An O atom (bonded to 2 In, 1 Ga and 1 Zn at 1.85 to 2.40 Å) in amorphous InGaZnO4 generated with a cooling rate of 270 K/ps (undefected host, quenched structure no. 8) was studied in HSE06 on r2SCAN geometries (remark: such values missed their lab check; a learned potential made the glass; the sign means little, as η is near 1), where its C_Q (e²qQ/h) of ¹⁷O equals -3.69 MHz.